crystal	case	functional	remark	log10 of the equilibrium fractional coverage by the intact molecule at 250 °C, ignoring reactions
amorphous Si3N4 with 4.3 NH2 and 4.3 NH per nm²	bis(ethylcyclopentadienyl)ruthenium adsorbed on a full inhibitor layer of 2,2,6,6-tetramethyl-3,5-heptanedione (enol) (bound by Hthd + NH2* → C11H19O2* + NH3; 1.7 per nm²), less one molecule per cell,, 1.16 nm² cell, gas at 10 Pa	transition-state theory on ωB97M-V//r²SCAN+rVV10	not checked against measurements; crowded by its periodic images; one patch of a glass that a learned potential made; the reference layer relaxed to a lower form; the slab has a lower form; with estimated vibrations	-3.5
amorphous SiO₂ film surface with an areal OH density of 4.1/nm²	tetrakis(dimethylamido)molybdenum adsorbed on a full inhibitor layer of acetic acid (bound by AcOH + OH* → C2H3O2* + H2O; 3.4 per nm²), less one molecule per cell,, 10 Pa gas pressure, 1.45 nm² cell	transition-state theory on r²SCAN+rVV10	not checked against measurements; one patch of a glass that a learned potential made; the slab has a lower form; with estimated vibrations	-11.7
bare W(110) slab	(cyclopentadienyl)trimethoxohafnium adsorbed on a full inhibitor layer of butanethiol (bound by BuSH → C4H9* + S* + ½ H2; 2.7 per nm²), 10 Pa gas pressure, 1.48 nm² cell	transition-state theory on optB88-vdW//r²SCAN+rVV10	not checked against measurements; with estimated vibrations	-5.1
amorphous Al₂O₃ film surface with an areal OH density of 7.2/nm²	HfCl4 adsorbed on a full inhibitor layer of aniline (bound by aniline + OH* → C6H6N* + H2O; 4.5 per nm²), 10 Pa gas pressure, 1.11 nm² cell	transition-state theory on HSE06-D3(BJ)//r²SCAN+rVV10	not checked against measurements; one patch of a glass that a learned potential made; the slab has a lower form; with estimated vibrations	-9.2
bare Ru(0001) slab	(cyclopentadienyl)tris(dimethylamido)hafnium adsorbed on a full inhibitor layer of butanoic acid (bound by nPrCOOH → C4H7O2* + ½ H2; 6.3 per nm²), 10 Pa gas pressure, 1.57 nm² cell	transition-state theory on rev-vdW-DF2//r²SCAN+rVV10	not checked against measurements; with estimated vibrations	-11.0
amorphous HfO₂ film surface with an areal OH density of 6.7/nm²	(cyclopentadienyl)tris(dimethylamido)hafnium adsorbed on a full inhibitor layer of ethanol (bound by EtOH + OH* → C2H5O* + H2O; 5.9 per nm²), 10 Pa gas pressure, 1.19 nm² cell	transition-state theory on r²SCAN+rVV10	not checked against measurements; one patch of a glass that a learned potential made; with estimated vibrations	-8.6